r²SCAN gives P at the Ir(111)‖3C-SiC(111) coincidence interface, SiC being Si-terminated (substitution at the most compressed Ir site, coverage one solute per 0.77 nm², 4 and 3 surface cells matched, relative rotation 30°, SiC strained 1.9% and 1.9%) (remark: not checked against measurements; an idealized interface, with no sites tried inside the SiC) a segregation energy relative to a substitutional site in bulk Ir (negative = favorable segregation) of -0.58 eV. ωB97M-V//ωB97X-D3(BJ) gives NH2⁻ formation from gaseous SiF(NH2)3 by electron-induced ion-pair dissociation, leaving SiF(NH2)2⁺ (remark: not checked against measurements) a 0 K thermochemical threshold energy of 10.51 eV. HISS + transition-state theory with r2SCAN prefactors predicts that interstitial H in a-InGaZnO4 at a reduced density of 4.75 g/cm³ (structure 4, 168 atoms per cell) (remark: a learned potential made the glass; the activation energy is too high, to judge by measurements) has a log10 of the defect diffusion coefficient in cm²/s for charge state +1 at 100 °C of -22.0, a log10 of the defect diffusion coefficient in cm²/s for charge state +1 at 200 °C of -17.7, a log10 of the defect diffusion coefficient in cm²/s for charge state +1 at 300 °C of -15.0 and a log10 of the defect diffusion coefficient in cm²/s for charge state +1 at 400 °C of -13.0. HSE06-D3(BJ)//r2SCAN+rVV10 predicts that the reaction O-H* + HfCl4 → O-HfCl3* + HCl at a full inhibitor layer of aniline (bound by aniline + OH* → C6H6N* + H2O; 3.6 per nm²), less one molecule per cell, on wurtzite-structure (B4) CoO(0001) with 5.7 bridging OH per nm², standing in for the native oxide of cobalt (1.40 nm² surface unit cell) (remark: not checked against measurements; from a constrained structure, not a true saddle; the true top may be higher) has a transition-state level, with the zero of energy at the separated reactants of -1.85 eV, an E_a from the adsorbed state of 1.08 eV and an inhibitor-induced shift in transition-state energy (inhibited minus uninhibited surface, each at its best site) of 0.85 eV. HSE06 on r2SCAN+rVV10 geometries predicts that B-doped tetragonal (P42/nmc) Hf0.5Zr0.5O2 with B on 6.25% of cation sites and compensating vacancies on 1.56% of O sites (cell and ions relaxed to zero stress, single Hf15Zr15B2O63 SQS cell) (remark: not checked against measurements; the tetragonal cell is distorted, and is tetragonal only on average) has an offset of the highest occupied level from that of the polar Pca2_1 phase, aligned at the anions of 0.03 eV and a lowest unoccupied level relative to that of the polar Pca21 phase, aligned at the anions of 0.25 eV. r²SCAN predicts that an O atom (bonded to 4 In at 2.15 to 2.22 Å) in amorphous indium gallium zinc oxide with an atomic ratio of In:Ga:Zn = 4:1:1 (quenched, defect-free, sample ID 1) (remark: such values missed their lab check; a learned potential made the glass) has an oxygen-17 quadrupolar coupling C_Q of -1.87 MHz and a η (EFG) of 0.52. ωB97M-V/SMD//B3LYP-D4 gives the aqueous cleavage of the Si-O bond of SiF3-OSi(OH)3 (a cluster model of SiO2) by F⁻ (3 further explicit waters, etchant at 1 mol/L, associative path) (remark: this method missed its lab check) a gas-phase ΔE_el part of the activation Gibbs energy at 25 °C of 103.6 kJ mol⁻¹, a solvation part of ΔG_act (continuum model, T = 25 °C) of -60.1 kJ mol⁻¹, a ΔZPE‡ at 25 °C of -9.0 kJ mol⁻¹, a ΔH‡_thermal (25 °C, excl. ZPE) of -6.2 kJ mol⁻¹ and an entropic barrier −TΔS‡ at 25 °C of 13.9 kJ mol⁻¹. PBE0-D3(BJ)//ωB97X-D3(BJ) gives the gas-phase oxidative addition Ir(hfac)(CO) + NH3 → IrH(hfac)(NH2)(CO) (hfac: hexafluoroacetylacetonate) (remark: the same calculation in ωB97M-V missed its lab check on activation energies) an activation enthalpy ΔH‡ at 298 K for the singlet pathway from isolated reactants of -80.9 kJ mol⁻¹. scalar-relativistic CCSD(T) predicts that an isolated pair of neutral S and Bi atoms (lowest electronic state found, head-on collision, by centre-of-mass energy) (remark: not checked against measurements) has a minimum interatomic separation R_min in a collision at 300 eV of 0.864 Å, a minimum interatomic separation R_min in a collision at 1000 eV of 0.619 Å and a minimum interatomic separation R_min in a collision at 3000 eV of 0.4304 Å. PBEsol on HSE06 geometries predicts that a Tl substitutional in Si (charge 0, spin 1/2, about C3v symmetry, nucleus: Tl with 4 Si at 2.52 to 2.64 Å, part of the defect, 2.64 Å from the atom with the most spin) (remark: probably depends on the cell's size) has a Voronoi spin population of the atom of 0.060 electrons. ωB97M-V/SMD//B3LYP-D4 with 12 explicit outer waters predicts that [AgI3]2− in water (trigonal planar, singlet) has a summed IAO partial charge of the outer waters of -0.34 e. r2SCAN-D4//ωB97X-D3(BJ) predicts that gaseous Si(vinyl)F3 (name: trifluoro(vinyl)silane) (remark: not checked against measurements; the ion is at best metastable; a dipole-bound anion wouldn't show in this basis) has an adiabatic electron affinity (AEA) of 0.06 eV.